Computed values

compound	system	theory	remark	energy of the molecule beside the bond before it reacts (relative to the free gas and the empty glass) [eV]
amorphous As2Se3	reaction As-As + HCl → As-Cl + H-As of one molecule with one As-As bond, at one 2.52 Å bond picked as typical, with the attacked As bonded to 2 Se and 1 As, and the leaving As to 2 Se and 1 As at angles of 93° and 106° to the bond	r2SCAN+rVV10	not checked against measurements; a learned potential made the glass	-0.26